{"formula": "Hf0.5Zr0.5O2 in the tetragonal P42/nmc structure with La replacing 12.5% of the cations, charge-balanced by vacancies on 3.12% of the O sites", "case": "0% biaxial strain relative to the polar phase's (111) plane, lowest-energy orientation for this phase, one Hf14Zr14La4O62 SQS cell", "xc": "r²SCAN+rVV10", "remark": "the tetragonal cell is distorted, and is tetragonal only on average", "mean net Bader charge of La [e]": 2.15, "mean net Bader charge of Hf [e]": 2.73, "mean net Bader charge of Zr [e]": 2.69, "mean net Bader charge of O [e]": -1.36}
{"formula": "an O vacancy with added N near the interface of amorphous HfO2 on amorphous InGa3Zn2O8", "case": "0.7 Å into the amorphous InGa3Zn2O8 from interface 1", "xc": "r2SCAN", "remark": "one site in one model; a metastable level in HSE06; the glass itself may hold the carrier; the same calculation in HSE06 missed its lab check", "defect level (0/-1) above EV of a-InGa3Zn2O8 [eV]": 1.62}
{"formula": "TaN", "sg": "P-6m2", "case": "dissolved Co, rich limits set by the pure elements or spontaneous vacancies, ignoring other compounds", "xc": "r2SCAN", "remark": "this method missed its lab check", "equilibrium activation energy Q for diffusion via Ta vacancies in the Ta-rich limit, measured from its lowest-energy site [eV]": 5.98, "Q (V_Ta mechanism, equilibrium, N-rich, from the most stable site) [eV]": 3.33}
{"formula": "gaseous LuH", "case": "name: lutetium monohydride", "xc": "ωB97M-V without VV10//ωB97X-D3(BJ)", "remark": "not checked against measurements", "average static electronic dipole polarizability [Å³]": 14.8}
{"formula": "Ta", "sg": "Im-3m", "case": "in uniaxial strain normal to (111), lateral lattice held", "xc": "RPBE", "remark": "not checked against measurements; in r2SCAN an instability sets in before the peak", "theoretical strength σth without Poisson contraction (uniaxial strain, first Cauchy stress peak) [GPa]": 33.0, "engineering tensile strain at peak stress [%]": 42}
{"formula": "wurtzite GaN alloyed with Zn and Zr at 16.7% and 16.7% of the cation sites, respectively", "case": "zero pressure, one Ga32Zn8Zr8N48 SQS, single-domain state", "xc": "LDA", "remark": "the same calculation in r2SCAN+rVV10 missed its lab check", "d33 [pm/V]": 11.3, "d31 [pm/V]": -4.5, "d15 [pm/V]": -4.2, "effective d33,f of a film clamped by its substrate, along c [pm/V]": 7.26}
{"formula": "wurtzite AlN alloyed with Mg and Sn at 8.33% and 8.33% of the cation sites, respectively", "case": "zero stress, one Al40Mg4Sn4N48 special quasirandom structure (SQS)", "xc": "r²SCAN+rVV10", "crystal density [g/cm3]": 3.692, "effective polar phonon frequency perpendicular to the c axis [cm^-1]": 639, "effective polar-mode frequency along the c-axis [cm^-1]": 575}
{"formula": "a-InGaZnO (In:Ga:Zn = 1:2:1)", "case": "In atom (bonded to 6 O at 2.04 to 2.38 Å), melt-quench model no. 3, without defects", "xc": "LAK on r²SCAN geometries", "remark": "such values missed their lab check, which had only other elements; a learned potential made the glass", "C_Q (e²qQ/h) of ¹¹⁵In [MHz]": -335}
{"formula": "amorphous InGaZnO4 quenched at 270 K/ps", "case": "Zn atom (neighbours O at 1.92, 2.02, 2.02 and 2.10 Å; nearest metal Zn at 2.79 Å; 4.15 Å from the defect) at interstitial H (charge 0; as H on metal; nearest metals Zn at 1.7 Å, Ga at 2.4 Å, Zn at 2.5 Å, Ga at 2.8 Å and In at 3.0 Å)", "xc": "LAK on r²SCAN geometries", "remark": "a learned potential made the glass; the structure isn't a minimum in HSE06; this form is never the stable one in HSE06", "s-channel spin population in the atom's projector augmented-wave sphere [electrons]": -0.001, "on-site p spin magnetisation within the PAW radius [electrons]": 0.002, "l = 2 spin population in the atom's PAW augmentation sphere [electrons]": 0.007}
{"formula": "initially bare W(110), then modified (added Cl: 3.5 per nm²)", "case": "recoil ejection of Cl from the surface, kick along the outward normal to the Cl atom, which has 3 Cl-W bonds to the surface and is outermost, 0.85 nm² cell at 0 K", "xc": "PBEsol on r²SCAN geometries", "remark": "the same calculation in r2SCAN missed its lab check on differences between elements' cohesive energies", "single-point removal energy of neutral Cl with no geometry optimization [eV]": 4.64}
{"formula": "model native oxide of Cu: Cu2O(100), bridging OH coverage 5.6 per nm²", "case": "reaction O-H* + MoCl5 → O-MoCl4* + HCl, 1.43 nm² periodic slab, gas held at 10 Pa", "xc": "transition-state theory on optB88-vdW//r²SCAN+rVV10", "remark": "r2SCAN+rVV10 missed its lab check on sticking probabilities; a lower path may exist; an electron probably moves on adsorption; includes a rearrangement of the surface", "log10 of the net turnover frequency in s⁻¹ at 150 °C, neglecting competing reactions": 4.2, "log10 of the net turnover frequency in s⁻¹ at 250 °C, neglecting competing reactions": 4.1, "log10 of the net turnover frequency in s⁻¹ at 350 °C, neglecting competing reactions": 4.1, "log10 of the net turnover frequency in s⁻¹ at 450 °C, neglecting competing reactions": 4.1}
{"formula": "P–Cs pair (neutral atoms, isolated)", "case": "most stable electronic state found, E = 0 for the dissociated atoms", "xc": "scalar-relativistic LDA", "remark": "not checked against measurements", "E_int at R = 1.2 Å [eV]": 74.60, "E_int at R = 1.3 Å [eV]": 50.28, "E_int at R = 1.4 Å [eV]": 33.31, "E_int at R = 1.5 Å [eV]": 21.68, "E_int at R = 1.6 Å [eV]": 13.83, "E_int at R = 1.8 Å [eV]": 5.111}